First-principles data

crystal & space group & case & theory & remark & result \\
\hline
MgZr6Al & P4/mmm & Mn substituting for Mg, 1 in 4 & PBEsol & - & substitution energy 0.72 eV \\
HfZr2S2TeSe3 & Cm & - & r2SCAN+D3(BJ) & - & calculated band gap 0.31 eV \\
NaCuCdS2 & P3m1 & Ag substituting for Cd, 1 in 9 & r2SCAN & - & lattice constant a 3.940 Å; lattice constant c 7.426 Å; mean distance from the doped site to its 4 nearest neighbours 2.615 Å; change in volume per atom -0.272 % \\
Mo$_{5}$B$_{2}$As & I4/mcm, no. 140 & - & r2SCAN & - & elastic constant C33 324.8 GPa; elastic constant C44 139.5 GPa; Poisson's ratio (Hill average) 0.314; longitudinal speed of sound in a polycrystal 6.741 km/s; transverse speed of sound in a polycrystal 3.513 km/s; elastic Debye temperature 500.0 K \\
ZrSe2I2 & C2/m & sheet, 2 layers & HSE06+D3 & - & cleavage energy 0.16 J/m² \\
MgCa$_{2}$Ba & P4/mmm, no. 123 & substitutional Cu impurity at the Mg site, substituted fraction x = 1/8 & HSE06 & - & substitution energy 0.32 eV \\
potassium chromium disulfide (KCrS$_{2}$) & P-3m1, no. 164 & (10-10) surface plane, 9.3-Å-thick slab & SCAN+rVV10 & - & ionization potential 4.56 eV \\
lutetium orthovanadate (LuVO$_{4}$) & C2/c, no. 15 & substitutional Pt impurity at the Lu site, substituted fraction x = 1/4 & r2SCAN+D3(BJ)-ATM & - & net spin moment of the cell 1 μB; largest spin moment on one atom 0.504 μB \\
NbRuGe & P-6m2 & (11-20) surface, 8.5 Å film & MGGAC & - & density of states within about 0.2 eV of the Fermi level 0.779 states/eV per atom \\
GaCoMn$_{2}$ & F-43m, no. 216 & substitutional Ti impurity at the Co site, 12.5% Ti doping & r2SCAN & doubtful & density of states within about 0.4 eV of the Fermi level 0.563 states/eV per atom; spin polarisation near the Fermi level -16.96 %; net spin moment of the cell 60.18 μB; largest spin moment on one atom 3.648 μB \\
WNb$_{2}$TaP$_{4}$ & Pmm2, no. 25 & substitutional Ti impurity at the Nb site (site 2 of 2), substituted fraction x = 1/8 & r2SCAN & - & density of states within about 0.4 eV of the Fermi level 0.305 states/eV per atom \\
Au$_{3}$TlO$_{6}$ & C2/m, no. 12 & - & HISS & - & mean electron mass 1.18 electron masses \\
Ga$_{8}$Ge & C2/m, no. 12 & substitutional Li impurity at the Ga site (next to 8 Ga and 1 Ge), substituted fraction x = 1/24 & r2SCAN & - & density of states within about 0.4 eV of the Fermi level 0.349 states/eV per atom \\
scandium monosulfide (ScS) & P6$_{3}$/mmc, no. 194 & (10-10) surface plane, 9.2-Å-thick slab & HSE06 & - & density of states within about 0.2 eV of the Fermi level 0.496 states/eV per atom \\
Ga$_{3}$In$_{6}$BP$_{4}$As$_{6}$ & C2, no. 5 & - & r2SCAN & - & density 5.144 g/cm³; mean distance to the nearest neighbour 2.423 Å; lattice constant a 5.741 Å; lattice constant b 29.05 Å; lattice constant c 5.740 Å; β of the conventional cell 90.19 ° \\
UScCsSe$_{5}$ & Cmcm, no. 63 & - & PBEsol+SOC & - & density of states within about 0.4 eV of the Fermi level 0.734 states/eV per atom; largest spin moment on one atom 1.644 μB; largest orbital moment on one atom, in size 2.824 μB \\
Hg$_{3}$ZnSSeTe$_{2}$ & Fmm2, no. 42 & - & PBEsol & - & calculated band gap 0.00 eV \\
CoIrCaSi$_{2}$(1 0 0) slab & I-4m2, no. 119 & 7.9-Å-thick slab & PBEsol & - & mean distance to the nearest neighbour 2.433 Å; distance between the film's outermost nuclei 6.172 Å; shortest distance between two atoms 2.261 Å \\
Co6CuPd & Pmm2 & - & PBEsol+DMFT & - & largest lasting moment of a d shell in the paramagnet 0.969 μB; largest instantaneous moment of a d shell 1.677 μB; mass enhancement of the quasiparticles 2.455 \\
AuTe2Cl(010) slab & Cm & 6.0 Å thin film & r2SCAN & - & surface energy 0.39 J/m² \\
Cu$_{4}$YMg & F-43m, no. 216 & substitutional Pt impurity at the Cu site, substituted fraction x = 1/16 & r2SCAN & - & lattice constant a 7.190 Å; mean distance from the doped site to its 6 nearest neighbours 2.605 Å; change in volume per atom 0.875 % \\
Ba2ZnAl2 & Immm & - & PBEsol & - & density of states within about 0.2 eV of the Fermi level 0.875 states/eV per atom \\
CrCaF$_{5}$ & C2/c, no. 15 & substitutional O impurity at the F site (site 2 of 3), substituted fraction x = 1/20 & optPBE-vdW & - & net spin moment of the cell 11 μB; largest spin moment on one atom 2.786 μB \\
Pd$_{3}$Rh$_{3}$ScY$_{5}$ & Imm2, no. 44 & - & PBEsol & - & density of states within about 0.4 eV of the Fermi level 0.546 states/eV per atom; shear modulus (Hill average) 36.99 GPa; Young's modulus (Hill average) 100.1 GPa; highest zone-centre vibration of the computed cell 217.5 cm⁻¹; energy of mixing from Sc2RhPd and Y2RhPd in the Fm-3m structure 13.35 meV/atom; Poisson's ratio (Hill average) 0.352 \\